Calculated properties

Crystal; Symmetry; Theory; Remark; Lowest optical phonon at the zone centre (negative if imaginary) [cm⁻¹]
Ag₃Cu₇; P4mm; MEAM (force field); -; 48.22
Ta₄CoAl; P4/mcc; EAM (force field); -; 52.71
CsAgCdTe₂; I4̄m2; PET-OMAD-S (machine-learned potential); -; 30.13
Cs2Tl3Cl5; C2/m; DFT-PBEsol; -; 18.45
VPt₄; I4/m; MEAM (force field); -; 117.6
TiSTe; P2/m; rVV10; -; 75.61
Mg8ScPt6; R-3; DFT-PBEsol; -; 77.59
TaNbPd; P4/nmm; MACE-MPA-0 (machine-learned potential); -; 73.92
MoNi₃; P6₃/mmc; SevenNet-l3i5 (machine-learned potential); -; 66.25
Zn5S4Te; I-4; Stillinger-Weber (force field); -; 112.9
HfRhCuZn; F-43m; DFT-PBEsol; -; 129.6
BaNi₃; R3̄m; DFT-PBEsol; -; 47.90
FrNa2Bi; Pmmn; PET-MAD-S 1.6 (machine-learned potential); -; 22.34
Pt₂Cu₁₃; P1̄; EAM (force field); -; 86.22
VSCl; C2/m; rVV10; -; 104.4
Te₂As₂Se; R3̄m; PET-MAD-S 1.6+D3(BJ) (machine-learned potential); -; 36.23
Mg7In2; P-31m; DFT-PBEsol; -; 65.22
Pb4SnS3Se2; Cm; DFT-PBEsol; -; 41.01
ordered MoS₁.₅Te₀.₅; P2/m; rVV10; -; 23.65
RhPt2Ge4; C2/m; SevenNet-0 (machine-learned potential); -; 55.44
CoNi₄Cu; P4/mmm; EAM (force field); -; 105.8
Ta₁₁Ru; Immm; DFT-PBEsol; -; 93.40
Fe₇Co; Fmmm; DFT-r2SCAN; doubtful: it relaxed to a cell whose proportions differ from the given one's by over 8%; -75.16
La2AgIn3; P3m1; DFT-PBEsol; -; 75.98
Ta₂WAl; P4/mmm; PET-MAD-S 1.6 (machine-learned potential); -; 94.49
Cu₂SiSe₃; Cmc2₁; MACE-MPA-0 (machine-learned potential); -; 47.47
KAuCdS2; P2/c; PET-OMat-S (machine-learned potential); -; 42.42
RbSrCl₂Br; P4/mbm; PET-OMAD-S (machine-learned potential); -; 23.37
BeZnTe₂; P3m1; MACE-MPA-0 (machine-learned potential); -; 54.83
Ba2PtGa; R3m; DFT-PBEsol; -; 53.35
TaWN; P3m1; PET-OMAD-S (machine-learned potential); -; 79.02
Fe3CoNi6; P21/m; DFT-PBEsol; -; 120.5